First-principles data

α-cristobalite SiO2 (P41212) was studied in r2SCAN meta-GGA, where its lattice constant a equals 4.971 Å and its lattice constant c equals 6.895 Å. As measured, SiO2 (P41212) has a = 4.971, c = 6.928 Å (α-cristobalite, 296 K).